DFT results

| crystal | symmetry | theory | result |
|---|---|---|---|
| CdAgBi | P63mc | r²SCAN | elastic constant C33 72.73 GPa; elastic constant C44 10.42 GPa; Poisson's ratio (Hill average) 0.452 |
| RbLi2As | R-3m | vdW-DF2 | elastic constant C33 34.25 GPa; elastic constant C44 4.59 GPa; Poisson's ratio (Hill average) 0.227 |
| Sn3Ge2Pb | I-4m2 | rev-vdW-DF2 | elastic constant C33 53.33 GPa; elastic constant C44 24.23 GPa; Poisson's ratio (Hill average) 0.272; longitudinal speed of sound in a polycrystal 3.249 km/s; transverse speed of sound in a polycrystal 1.819 km/s; elastic Debye temperature 186.7 K |
| Zr3ScCd4 | I4mm | PBEsol | elastic constant C33 115.1 GPa; elastic constant C44 65.17 GPa; Poisson's ratio (Hill average) 0.302; longitudinal speed of sound in a polycrystal 4.269 km/s; transverse speed of sound in a polycrystal 2.272 km/s; elastic Debye temperature 273.1 K |
| Ti3MoC4 | R-3m | PBEsol | elastic constant C33 532.8 GPa; elastic constant C44 219.0 GPa; Poisson's ratio (Hill average) 0.213; longitudinal speed of sound in a polycrystal 9.720 km/s; transverse speed of sound in a polycrystal 5.867 km/s; elastic Debye temperature 898.4 K |
| Ta4CuGa | I422 | PBEsol | elastic constant C33 362.8 GPa; elastic constant C44 127.4 GPa; Drude plasma energy (mean over directions) 3.110 eV; Drude plasma energy (in the basal plane) 2.755 eV; Drude plasma energy (along c) 3.721 eV; resistivity times mean free path, ρλ (mean over directions) 16.80 10⁻¹⁶ Ω m² |
| IrPtCu | P4/nmm | HSE06 | elastic constant C33 279.3 GPa; elastic constant C44 137.7 GPa; Poisson's ratio (Hill average) 0.280; longitudinal speed of sound in a polycrystal 4.687 km/s; transverse speed of sound in a polycrystal 2.590 km/s; elastic Debye temperature 359.1 K |
| CaPt3B | P4mm | PBEsol | elastic constant C33 240.4 GPa; elastic constant C44 13.70 GPa; Poisson's ratio (Hill average) 0.404 |
| BaCu2Si | P63/mmc | PBEsol | elastic constant C33 101.0 GPa; elastic constant C44 11.32 GPa; Poisson's ratio (Hill average) 0.314 |
| BaGe2Sn3 | P6/mmm | PBEsol | elastic constant C33 91.37 GPa; elastic constant C44 7.45 GPa; Drude plasma energy (mean over directions) 5.421 eV; Drude plasma energy (in the basal plane) 4.699 eV; Drude plasma energy (along c) 6.634 eV; resistivity times mean free path, ρλ (mean over directions) 14.62 10⁻¹⁶ Ω m² |
| Zr4GaSi | I422 | PBEsol | elastic constant C33 226.4 GPa; elastic constant C44 101.1 GPa; Poisson's ratio (Hill average) 0.240; longitudinal speed of sound in a polycrystal 5.861 km/s; transverse speed of sound in a polycrystal 3.426 km/s; elastic Debye temperature 421.9 K |
| GdHBr2 | P63/mmc | rVV10 | elastic constant C33 35.33 GPa; elastic constant C44 8.22 GPa; largest spin moment on one atom 6.779 μB; Poisson's ratio (Hill average) 0.255 |
| CsAcTe2 | P63/mmc | PBEsol | elastic constant C33 39.78 GPa; elastic constant C44 15.44 GPa; Poisson's ratio (Hill average) 0.274; longitudinal speed of sound in a polycrystal 2.711 km/s; transverse speed of sound in a polycrystal 1.512 km/s; elastic Debye temperature 141.7 K |
| MgLaAg2Zn2 | P-3m1 | PBEsol | elastic constant C33 87.62 GPa; elastic constant C44 2.35 GPa; Poisson's ratio (Hill average) 0.425 |
| RuRh4Al5 | P4/mmm | PBEsol | elastic constant C33 376.4 GPa; elastic constant C44 120.1 GPa; Poisson's ratio (Hill average) 0.264; longitudinal speed of sound in a polycrystal 6.753 km/s; transverse speed of sound in a polycrystal 3.825 km/s; elastic Debye temperature 536.9 K |
| Nb4AlC2As | P-6m2 | PBEsol | elastic constant C33 306.4 GPa; elastic constant C44 164.1 GPa; Poisson's ratio (Hill average) 0.241; longitudinal speed of sound in a polycrystal 7.043 km/s; transverse speed of sound in a polycrystal 4.116 km/s; elastic Debye temperature 561.0 K |
| Sr4Au2N | I4/mmm | PBEsol | elastic constant C33 69.60 GPa; elastic constant C44 12.81 GPa; Poisson's ratio (Hill average) 0.307; longitudinal speed of sound in a polycrystal 3.186 km/s; transverse speed of sound in a polycrystal 1.682 km/s; elastic Debye temperature 183.2 K |
| Ta2NbV2N5 | P3m1 | PBEsol | elastic constant C33 865.8 GPa; elastic constant C44 245.8 GPa; Poisson's ratio (Hill average) 0.212; longitudinal speed of sound in a polycrystal 7.986 km/s; transverse speed of sound in a polycrystal 4.826 km/s; elastic Debye temperature 742.4 K |
| YScAlN3 | P3m1 | N12 | elastic constant C33 434.1 GPa; elastic constant C44 124.4 GPa; Poisson's ratio (Hill average) 0.254; longitudinal speed of sound in a polycrystal 8.487 km/s; transverse speed of sound in a polycrystal 4.874 km/s; elastic Debye temperature 723.5 K |
| MgTi2Zr | P4mm | PBEsol | elastic constant C33 113.3 GPa; elastic constant C44 55.75 GPa; Drude plasma energy (mean over directions) 2.898 eV; Drude plasma energy (in the basal plane) 2.910 eV; Drude plasma energy (along c) 2.873 eV; resistivity times mean free path, ρλ (mean over directions) 17.93 10⁻¹⁶ Ω m² |
| HfMoCN | P31m | PBEsol | elastic constant C33 546.1 GPa; elastic constant C44 131.2 GPa; Poisson's ratio (Hill average) 0.307; longitudinal speed of sound in a polycrystal 6.273 km/s; transverse speed of sound in a polycrystal 3.311 km/s; elastic Debye temperature 485.6 K |
| ScPt2In | P4/mmm | PBEsol | elastic constant C33 255.4 GPa; elastic constant C44 60.59 GPa; Drude plasma energy (mean over directions) 5.013 eV; Drude plasma energy (in the basal plane) 6.019 eV; Drude plasma energy (along c) 1.717 eV; resistivity times mean free path, ρλ (mean over directions) 12.82 10⁻¹⁶ Ω m² |
| YAgS2 | P-421m | HSE12s | elastic constant C33 101.4 GPa; elastic constant C44 32.46 GPa; Poisson's ratio (Hill average) 0.294; longitudinal speed of sound in a polycrystal 4.802 km/s; transverse speed of sound in a polycrystal 2.592 km/s; elastic Debye temperature 307.6 K |
| Ca2HgNP | P4/mmm | PBEsol | elastic constant C33 155.8 GPa; elastic constant C44 38.23 GPa; Poisson's ratio (Hill average) 0.254; longitudinal speed of sound in a polycrystal 4.865 km/s; transverse speed of sound in a polycrystal 2.792 km/s; elastic Debye temperature 344.0 K |